Task: estimate the DFT-PBEsol result for rhombohedral perovskite LaAlO$_{3}$ (remark: doubtful: it includes the strain energy of another functional's geometry).
Answer: total energy with respect to the I4/mcm structure -0.17 meV/atom

Task: estimate the DFT-PBEsol result for a nanosheet of TiSSe.
Answer: ionization potential (IP) 6.15 eV

Task: estimate the DFT-PBEsol result for LiPdSn$_{2}$ in #225 (in the unit cell of LiPdGa$_{2}$).
Answer: electronic DOS in a window of about ±0.2 eV centered on the Fermi energy 0.357 states/eV per atom and mean Fermi speed 7.722 10⁵ m/s

Q: What does DFT-PBE give for Ga$_{2}$Al$_{2}$GeO$_{8}$ in #8?
A: The harmonic average of the effective mass of holes over crystal directions is 3.056 mₑ.

Task: estimate the DFT-PBE result for ordered Ga$_{0.4}$Al$_{0.6}$Sb in #119 (P = 6 GPa).
Answer: harmonic average of the effective mass of holes over crystal directions 0.165 mₑ

Task: estimate the DFT-PBE result for Pd$_{4}$Se in #114 (+1.5% uniaxial deformation along [001], cell otherwise fixed).
Answer: electronic DOS in a window of about ±0.2 eV centered on the Fermi energy 0.502 states/eV per atom, energy difference ΔE with respect to the unstrained lattice 1.764 meV/atom and stress along the uniaxial loading direction (positive for tension) 2.342 GPa

Task: estimate the DFT-PBE result for BaAu$_{2}$PbO$_{4}$ in #12 ((001) in-plane biaxial strain of +0.75%).
Answer: a 12.52 Å, lattice constant b 3.834 Å, cell parameter along the c axis 6.920 Å, density ρ 8.177 g/cm^3, average distance from each atom to its closest neighbor 2.108 Å and min. Ba–1NN distance 2.652 Å

Task: estimate the PET-MAD-S 1.6 (machine-learned potential) result for Sn2Ge2STe3 in Cm.
Answer: lowest zone-center optical phonon frequency (negative if imaginary) 43.77 cm^-1